First-principles data

At the HSE06 level, trigonal Mo$_{2}$SSe$_{2}$Te (space group P3m1) shows a calculated largest spacing between adjacent energy levels near the Fermi level of 0.841 eV and a calculated energy separation between the highest filled and lowest empty states of 0.841 eV.

At the HSE06 level, a (100) film of YRu$_{2}$GeSi (t ≈ 8 Å, outermost Ru atoms replaced with Co) (remark: doubtful: this k-mesh is coarse for a metal) shows an electron work function of 3.94 eV.

At the HSE06 level, orthorhombic Hf$_{6}$CoPd$_{2}$(010) (space group Amm2) (t$_{film}$ = 6.9 Å) shows a N(E) within ~0.2 eV of E$_{F}$ of 0.823 states/eV per atom.

According to HSE06@PBE, rhombohedral Li$_{2}$HCl(11$\bar{2}$0) (space group R$\bar{3}$m) (t$_{film}$ = 15.0 Å) has an electron affinity of 1.55 eV.